With r²SCAN with hybrid band edges, we obtain for amorphous Si0.8Ga0.2O1.63N0.18 on GaSb (remark: a learned potential made the glass; this method failed its lab check) a conduction-band offset ΔE_c (Si0.8Ga0.2O1.63N0.18 minus GaSb) of 3.12 eV and a valence-band offset ΔE_v (barrier for holes from GaSb into Si0.8Ga0.2O1.63N0.18) of 4.104 eV.